Calculated properties

amorphous SiO₂ surface with an OH density of 4.1 nm⁻², reaction Mo(CO)6 → Mo(CO)5* + CO at a full inhibitor layer of benzotriazole (bound by benzotriazole + OH* → C6H4N3* + H2O; 2.1 per nm²), in-plane cell area 1.45 nm², pressure of the gas 10 Pa / transition-state theory on ωB97M-V//r2SCAN+rVV10 (remark: not checked against measurements; one patch of a glass that a learned potential made; the slab has a lower form; with estimated vibrations) / E_a(from adsorbed state, 250 °C) in the Arrhenius rate law: 1.33 eV / lg(k/s⁻¹) for the reaction starting from the adsorbed state, 250 °C: -0.6 / log10 of the backward rate constant (s⁻¹) at 250 °C: 7.0 / Arrhenius desorption energy E_des of the gaseous product, T = 250 °C: 0.14 eV / log10 of the first-order rate constant for desorption of the gaseous product in s⁻¹ at 250 °C: 12.2 / log10 of the reaction probability at 250 °C: -10.6